DFT results

rev-vdW-DF2 gives monoclinic Y₆C₃Se₂S (C2/m) an atomic volume of 19.5 A^3/atom.
HSE06 hybrid DFT gives tetragonal ordered ZnS₀.₇₅Se₀.₂₅ (P4̄m2) (at 4 GPa) an atomic volume of 19.7 A^3/atom.
r2SCAN meta-GGA gives ZnTlAlSeS2Te (P1) an atomic volume of 26.3 A^3/atom.
r2SCAN meta-GGA gives trigonal W₂HfSi₂C₅ (P3m1) an atomic volume of 12.4 A^3/atom.